* YMnCo4 (P63mc), (10-10) surface: r²SCAN E_surf 1.75 J/m2
* CoNi2Si6 (C2/c), (001) surface plane, no spin: GGA-PBEsol E_surf 1.42 J/m2
* K5CuO2(O2) (Cc), (010) surface plane: r2SCAN+U (remark: perhaps lowered by a distortion) E_surf 0.48 J/m2
* CuBSe2 (Pna21), (210) surface: r²SCAN (remark: may be polar) E_surf 0.37 J/m2
* wurtzite BeS (P63mc), (11-20) surface: r2SCAN+rVV10 E_surf 0.79 J/m2
* Co3Be3SiB2 (P-62m), (10-11) surface plane, no spin: GGA-PBEsol E_surf 1.89 J/m2
* elemental gallium (Pnnm), (101) surface plane: GGA-PBEsol E_surf 0.42 J/m2; vs expt.: Ga (Cmce): mean surface energy 0.77 J/m² (293 K)
* Y3As2Se (Immm), (103) surface plane: r²SCAN E_surf 0.71 J/m2
* RbBa3O2 (Cmcm), (010) surface plane: r²SCAN E_surf 0.13 J/m2
* Cd2Ge2As3P (C2), (30-1) surface plane: r2SCAN+rVV10 E_surf 0.76 J/m2
* SrAcGaTiO6 (F-43m), (110) surface, another cut: r²SCAN (remark: may be polar) E_surf 3.54 J/m2
* PaSi3 (Pm-3m), (221) surface plane: GGA-PBEsol E_surf 1.62 J/m2